Simulation summary

Task: estimate the r²SCAN result for TiVAl2 (P4/mmm).
Answer: L* value 78, CIELAB a* -1, b* value 2 and chroma in the CIE L*a*b* colour space 2

Task: estimate the r²SCAN result for Ca2NiPt3Al4 (No. 115).
Answer: electronic density of states N(E_F) with SO coupling 0.48 per eV per atom and cohesive energy including spin-orbit coupling 4.79 eV/atom

Task: estimate the r²SCAN result for NaAcNbN3 (No. 15).
Answer: occupation n_6d per Ac atom 1.3, occupied Ac 6d band centre relative to the VBM -2.37 eV, occupation n_5f per Ac atom 0.4, occupied Ac 5f band centre relative to the VBM -1.81 eV, occupation n_4d per Nb atom 2.9 and occupied Nb 4d band centre relative to the VBM -3.28 eV

Task: estimate the r2SCAN+U shifted to the HSE06 gap result for Cu2NiTeO6 (No. 24).
Answer: real part of the refractive index for E ∥ a at 589 nm 2.20, RI at 589 nm (along b) 2.20 and refractive index along the c axis at 589 nm 2.23

Task: estimate the r²SCAN result for Y3Cu2Al4 (C2/m).
Answer: single-crystal elastic constant C46 -0.8 GPa

Q: What does r²SCAN give for ordered Ta0.5Nb0.5V2 (No. 216) (remark: metallic, and in good metals electrons carry most of the heat)?
A: The κ_e at 300 K (Wiedemann–Franz, PBEsol) is 7.9 W/m·K, the B/G is 8.79, the longitudinal speed of sound is 5.14 km s⁻¹, the shear wave velocity is 1.62 km s⁻¹, the v_m is 1.84 km s⁻¹, the Θ_D is 222 K and the amorphous limit of the lattice thermal conductivity is 0.77 W/m·K.

Q: What does r²SCAN give for TaCoGa (P-62m)?
A: The imaginary part of the interband dielectric function at 0.5 eV is 15, the imaginary part of the interband dielectric function at 0.75 eV is 18, the imaginary part of the interband dielectric function at 1 eV is 15, the imaginary part of the interband dielectric function at 1.25 eV is 23, the imaginary part of the interband dielectric function at 1.5 eV is 29 and the imaginary part of the interband dielectric function at 2 eV is 32.

Q: What does r²SCAN give for MgVRu2 (No. 123)?
A: The N(E_F) is 0.62 per eV per atom.

Task: estimate the r²SCAN result for fcc Ti.
Answer: incompressibility 78 GPa
Experimentally, Ti (P63/mmc) has a bulk modulus of 105.1 GPa (isothermal).

Q: What does r²SCAN give for La3Mg2Al7 (No. 166)?
A: The E_form is -0.42 eV/atom.

Task: estimate the HSE result for Pr3Si2O8Cl (No. 15) (remark: 4f levels left out).
Answer: theoretical minimum direct energy gap 6.77 eV

Task: estimate the r²SCAN result for K3Np2O5F2 (I4/mmm).
Answer: μ_0M_s 0.28 T

Task: estimate the HSE result for BiMn7O12 (C2/m).
Answer: theoretical minimum direct energy gap 0.75 eV

Q: What does HSE give for CaCO3 (No. 62)?
A: The theoretical band gap is 6.90 eV.

Task: estimate the r²SCAN result for Sc2AuZn (No. 123).
Answer: E_form -0.65 eV/atom

Task: estimate the r²SCAN result for PdRhTe3 (No. 36).
Answer: ħω_p (intraband, unscreened) 3.44 eV, minimum unscreened plasma energy over polarizations 3.22 eV, first (lowest) plasmon energy 17.94 eV, solar-weighted absorptance of an optically thick sample 46 %, visible light transmittance of a 10 nm film 25 % and hyperbolic bandwidth 0.00 eV

Task: estimate the r²SCAN result for LaCuGa2Al (No. 119).
Answer: Bader partial charge averaged over La sites 1.44 e, Bader partial charge averaged over Cu sites -0.44 e, Bader partial charge averaged over Ga sites -1.13 e and Bader partial charge averaged over Al sites 1.26 e

Q: What does r2SCAN+U give for Sr3FeGe2O9 (No. 164)?
A: The ⟨V_Bader⟩(Sr) is 14.8 Å^3, the ⟨V_Bader⟩(Fe) is 6.8 Å^3, the ⟨V_Bader⟩(Ge) is 6.0 Å^3 and the ⟨V_Bader⟩(O) is 11.7 Å^3.

Q: What does r²SCAN give for CaScCu2Si2 (P-3m1)?
A: The reflectivity (450 nm) is 43 %, the reflectivity (550 nm) is 53 %, the reflectivity (633 nm) is 55 % and the reflectivity (650 nm) is 54 %.

Q: What does r2SCAN+rVV10 shifted to the HSE06 gap give for Tb6IrBr10 (No. 2)?
A: The index of refraction at 589 nm along a principal axis tilted 6° from a is 2.16, the refractive index n for 589 nm light polarised nearly perpendicular to (010) is 2.51 and the index of refraction at 589 nm for light polarized 12° from the c-axis is 2.61.

Task: estimate the r²SCAN result for KTlHgF6 (No. 149).
Answer: conduction-band effective mass 0.71 m₀

Q: What does r²SCAN give for Mg4InSn3 (No. 47)?
A: The theoretical band gap including spin-orbit coupling is 0.00 eV.

Task: estimate the r2SCAN+rVV10 result for BaZrS3 (No. 9).
Answer: E_form -2.10 eV/atom

Q: What does r2SCAN+rVV10 give for Rb2ScNpSe4 (No. 10)?
A: The electron effective mass along b is 0.42 m₀, the electron effective mass m* parallel to the reciprocal axis a* is 0.85 m₀ and the m_e*[001] is 1.1 m₀.